Within DFT (PBEsol), Ta2Nb3TiC6 (space group Pm) (-1.2% uniaxial strain along [010]) is found to have a cell volume per atom of 10.8 Å³ per atom.
Within DFT (PBEsol), Sr2HfMnO6 (space group P4/mmm, No. 123) (under 10 GPa pressure) (remark: not the ground state) is found to have a cell volume per atom of 11.8 Å³ per atom.